First-principles data

Within r²SCAN, Ga2SiTi5 [I4/mcm] is found to have a nearest neighbours (Ga–Ga) of 2.50 Å, a nearest neighbours (Ti–Ga) of 2.61 Å and a nearest neighbours (Ti–Si) of 2.73 Å.
CoMo3Zr2 [R-3m] was studied in r²SCAN, where its nearest neighbours (Mo–Mo) equals 2.60 Å, its nearest neighbours (Mo–Co) equals 2.67 Å and its nearest neighbours (Zr–Co) equals 3.05 Å.